Computed values

Formula & Symmetry & Theory & Remark & Energy of mixing from Ru2Ta2C3 and Ru2Nb2C3 in the C2/m structure [meV/atom] \\
\hline
Ru$_{2}$TaNbC$_{3}$ & P$\bar{1}$ & HSEsol & doubtful: it includes the strain energy of another functional's geometry & -0.820 \\